Simulation summary

When Ni$_{2}$In (Pnma) is calculated with optPBE-vdW (remark: doubtful: it includes the strain energy of another functional's geometry), the formation energy is 0.0 eV/atom.
We ran HSE06 on NaKMg$_{2}$BiSb (Aem2) and found that its formation energy is -0.6 eV/atom.
When Cs$_{4}$CdIn$_{2}$Cl$_{12}$ (R-3m) is calculated with MS0, the formation energy is -1.7 eV/atom.
When ZnYGaSe2Te2 (C2) is calculated with PET-OMat-S (machine-learned potential), the formation energy is -0.8 eV/atom.
We ran r2SCAN on YIrH$_{6}$ (R-3m) and found that its formation energy is -0.5 eV/atom.
We ran LDA on Mg$_{2}$Co$_{2}$Sn (P4/mbm) (remark: doubtful: it includes the strain energy of another functional's geometry) and found that its formation energy is -0.1 eV/atom.
We ran MACE-MPA-0 (machine-learned potential) on K$_{3}$Ba$_{6}$Bi$_{2}$SbO$_{3}$ (C2/m) and found that its formation energy is -1.5 eV/atom.
When ordered In$_{0.25}$Ga$_{0.5}$Al$_{0.25}$Sb (Aem2) is calculated with rSCAN (remark: doubtful: it includes the strain energy of another functional's geometry), the formation energy is -0.2 eV/atom.
When Fr$_{2}$TeCl$_{6}$ (Fm-3m) is calculated with PET-MAD-S 1.6 (machine-learned potential), the formation energy is -1.6 eV/atom.
We ran PBEsol on PdNi$_{6}$Si$_{4}$ (P3m1) and found that its formation energy is -0.5 eV/atom.
When Mo$_{7}$Ni (Im-3m) is calculated with HSE06, the formation energy is 0.1 eV/atom.
When Ti$_{3}$Ir$_{3}$Ge$_{2}$Si (P-62m) is calculated with r2SCAN-L (remark: doubtful: it includes the strain energy of another functional's geometry), the formation energy is -0.8 eV/atom.
When ordered Hf$_{0.5}$Ti$_{0.5}$As$_{0.5}$Sb$_{0.5}$ (P3m1) (P3m1 order with 12% unlike pairs) is calculated with PBEsol, the formation energy is -0.7 eV/atom.
When CsMg$_{3}$ZnSbAs$_{2}$ (Pmm2) is calculated with r2SCAN, the formation energy is -0.6 eV/atom.
When Ba$_{2}$Ca$_{4}$TiO$_{8}$ (I4/mmm) is calculated with MACE-MPA-0 (machine-learned potential), the formation energy is -2.9 eV/atom.
When In4Se5S3 (Cm) (Cm order with 33% unlike pairs) is calculated with LDA (remark: doubtful: it includes the strain energy of another functional's geometry), the formation energy is -0.4 eV/atom.